Q: What does DD-RSH-CAM give for interstitial As in zinc-blende AlP (F-43m)?
A: The d_min(As–P), q = +1 is 2.27 Å, the d_min(As–P), q = 0 is 2.27 Å and the d_min(As–Al), q = -1 is 2.28 Å.